Simulation summary

| Compound | Space group | Case | Method | Result |
|---|---|---|---|---|
| Au2Ni3Sn2 | R-3m, no. 166 | neutral nickel monovacancy (14-fold site), 28-atom simulation cell | DFT (r2SCAN) | N(E) within ~0.4 eV of E_F 0.468 states/eV per atom |
| delta′-Ti2N | I41/amd | In substituting for Ti, 1 in 20 | hybrid DFT (HSE06) | N(E) within ~0.4 eV of E_F 0.349 states/eV per atom |
| Pt4Ag5 | I4/mmm, no. 139 | neutral platinum monovacancy, 27-atom simulation cell | DFT-PBEsol | N(E) within ~0.4 eV of E_F 0.659 states/eV per atom |
| Y2Sc2In2O | I4/mmm, no. 139 | - | DFT (r2SCAN) | N(E) within ~0.4 eV of E_F 0.507 states/eV per atom |
| molybdenum mononitride | P31c, no. 159 | substitutional copper impurity at the molybdenum site (site 1 of 2), on 1 of 16 sublattice sites | DFT-PBEsol | N(E) within ~0.4 eV of E_F 0.438 states/eV per atom |
| Ni2GaO4 | I41/amd, no. 141 | substitutional zinc impurity at the gallium site, on 1 of 4 sublattice sites | hybrid DFT (HSE06) | N(E) within ~0.4 eV of E_F 0.124 states/eV per atom; near-E_F spin polarization 100 %; total magnetization of the cell 11 μ_B; maximum atom-resolved spin moment 1.485 μ_B |
| SrPd4In6 | I-42m, no. 121 | - | r2SCAN+D3(BJ)-ATM | N(E) within ~0.4 eV of E_F 0.424 states/eV per atom |
| tantalum diselenide | C2/m, no. 12 | - | MS-PBEl | N(E) within ~0.4 eV of E_F 0.494 states/eV per atom |
| NbGeTe4 | Cmc21, no. 36 | - | HSE06+D3(BJ) | N(E) within ~0.4 eV of E_F 0.351 states/eV per atom |
| LaCr4Se8 | R-3m | neutral H interstitial, 26-atom cell | DFT-PBEsol | N(E) within ~0.4 eV of E_F 0.317 states/eV per atom; near-E_F spin polarization 85.34 %; total magnetization of the cell 23.01 μ_B; maximum atom-resolved spin moment 2.829 μ_B |
| La8CuSn2 | P-1 | - | HSE03 | N(E) within ~0.4 eV of E_F 0.908 states/eV per atom |
| Nb3MoS7Se | R3m | neutral Nb vacancy (site 3 of 3), 36-atom cell | optB88-vdW | N(E) within ~0.4 eV of E_F 0.474 states/eV per atom |